Computed values

With r2SCAN, we obtain for cubic perovskite RbPaO3 a n(Rb 4p) per atom summed over filled states of 5.9, a Rb 4p-band center vs. VBM (occupied states) of -9.12 eV, a n(Pa 6d) per atom summed over filled states of 1.7, a Pa 6d-band center vs. VBM (occupied states) of -2.78 eV, a n(Pa 5f) per atom summed over filled states of 1.5 and a Pa 5f-band center vs. VBM (occupied states) of -1.66 eV. With r²SCAN+rVV10, we obtain for triclinic C16H18NPS2 in P-1 a n(C 2p) per atom summed over filled states of 2.9, a C 2p-band center vs. VBM (occupied states) of -5.00 eV, a n(H 1s) per atom summed over filled states of 0.7, a H 1s-band center vs. VBM (occupied states) of -5.72 eV, a n(P 3p) per atom summed over filled states of 2.3 and a P 3p-band center vs. VBM (occupied states) of -5.84 eV. With r2SCAN, we obtain for NdAg2Ge2 in I4/mmm a n(Ge 4p) per atom summed over filled states of 3.2 and a centre of gravity of the occupied Ge 4p states with respect to the Fermi energy of -3.26 eV. Calculations on Ba2VO(PO4)2 in C2/c with r²SCAN+U yield a n(O 2p) per atom summed over filled states of 5.1 and an O 2p-band center vs. VBM (occupied states) of -3.73 eV. Calculations on orthorhombic MnPdAs in Pnma with r2SCAN yield a n(Mn 3d) per atom summed over filled states of 5.5, a centre of gravity of the occupied Mn 3d states with respect to the Fermi energy of -3.56 eV, a n(Pd 4d) per atom summed over filled states of 9.2, a centre of gravity of the occupied Pd 4d states with respect to the Fermi energy of -3.66 eV, a n(As 4s) per atom summed over filled states of 1.7 and a centre of gravity of the occupied As 4s states with respect to the Fermi energy of -12.01 eV. Calculations on monoclinic La6Sn2AsSe3 in C2/m with r²SCAN+rVV10 yield a n(Sn 5p) per atom summed over filled states of 3.0, a centre of gravity of the occupied Sn 5p states with respect to the Fermi energy of -1.17 eV, a n(As 4s) per atom summed over filled states of 1.5, a centre of gravity of the occupied As 4s states with respect to the Fermi energy of -10.38 eV, a n(As 4p) per atom summed over filled states of 3.8 and a centre of gravity of the occupied As 4p states with respect to the Fermi energy of -2.40 eV. With r²SCAN+rVV10, we obtain for tetragonal La3GeN in P4/mbm a n(Ge 4p) per atom summed over filled states of 3.0, a centre of gravity of the occupied Ge 4p states with respect to the Fermi energy of -1.86 eV, a n(N 2p) per atom summed over filled states of 3.9 and a centre of gravity of the occupied N 2p states with respect to the Fermi energy of -3.20 eV. Calculations on orthorhombic Hf4AgIn in Cmmm with r2SCAN yield a n(Hf 5d) per atom summed over filled states of 3.1, a centre of gravity of the occupied Hf 5d states with respect to the Fermi energy of -1.76 eV, a n(Ag 4d) per atom summed over filled states of 9.7, a centre of gravity of the occupied Ag 4d states with respect to the Fermi energy of -5.15 eV, a n(In 5s) per atom summed over filled states of 1.2 and a centre of gravity of the occupied In 5s states with respect to the Fermi energy of -6.17 eV. With r2SCAN, we obtain for tetragonal Y5Ni2In in I4/mcm a n(In 5p) per atom summed over filled states of 2.7 and a centre of gravity of the occupied In 5p states with respect to the Fermi energy of -1.59 eV. Calculations on tetragonal MgTa2Ru3 in P4/mmm with r2SCAN yield a n(Ta 5d) per atom summed over filled states of 3.7, a centre of gravity of the occupied Ta 5d states with respect to the Fermi energy of -3.80 eV, a n(Ru 4d) per atom summed over filled states of 7.4 and a centre of gravity of the occupied Ru 4d states with respect to the Fermi energy of -3.19 eV. With r2SCAN, we obtain for tetragonal V2WAl in P4/mmm a n(V 3d) per atom summed over filled states of 3.9, a centre of gravity of the occupied V 3d states with respect to the Fermi energy of -1.88 eV, a n(W 5d) per atom summed over filled states of 5.1, a centre of gravity of the occupied W 5d states with respect to the Fermi energy of -2.43 eV, a n(Al 3p) per atom summed over filled states of 2.5 and a centre of gravity of the occupied Al 3p states with respect to the Fermi energy of -3.08 eV. Calculations on C14H18N4O4S2 in P-1 with r²SCAN+rVV10 yield a n(N 2p) per atom summed over filled states of 3.3, a N 2p-band center vs. VBM (occupied states) of -3.84 eV, a n(S 3p) per atom summed over filled states of 2.7 and a S 3p-band center vs. VBM (occupied states) of -4.58 eV. With r²SCAN+rVV10, we obtain for triclinic C11H12ClN3O in P-1 a n(N 2p) per atom summed over filled states of 3.4, a N 2p-band center vs. VBM (occupied states) of -5.10 eV, a n(Cl 3p) per atom summed over filled states of 5.7 and a Cl 3p-band center vs. VBM (occupied states) of -0.98 eV. With r²SCAN+rVV10, we obtain for rhombohedral K3CeNp3S8 in R-3m a n(Np 5f) per atom summed over filled states of 4.1, a centre of gravity of the occupied Np 5f states with respect to the Fermi energy of -0.86 eV, a n(S 3p) per atom summed over filled states of 4.7 and a centre of gravity of the occupied S 3p states with respect to the Fermi energy of -2.98 eV. With r²SCAN+rVV10, we obtain for triclinic C18H13BF2N2O3 in P-1 a n(C 2p) per atom summed over filled states of 2.7, a C 2p-band center vs. VBM (occupied states) of -4.93 eV, a n(H 1s) per atom summed over filled states of 0.7, a H 1s-band center vs. VBM (occupied states) of -5.86 eV, a n(B 2p) per atom summed over filled states of 1.1 and a B 2p-band center vs. VBM (occupied states) of -6.91 eV. With r2SCAN, we obtain for Ag9In2Sn in P4/mmm a n(Sn 5s) per atom summed over filled states of 1.7, a centre of gravity of the occupied Sn 5s states with respect to the Fermi energy of -7.40 eV, a n(Sn 5p) per atom summed over filled states of 3.1 and a centre of gravity of the occupied Sn 5p states with respect to the Fermi energy of -3.31 eV.